hcp Pb (space group P63/mmc), r2SCAN structure / r2SCAN / ballistic conductance per area (across the (0001) plane): 0.902 ×10¹⁵ S/m² / ballistic conductance per area (across the (10-10) plane): 0.830 ×10¹⁵ S/m² / ballistic conductance per area (across the (11-20) plane): 0.803 ×10¹⁵ S/m² / ballistic conductance per area (across the (10-11) plane): 0.883 ×10¹⁵ S/m²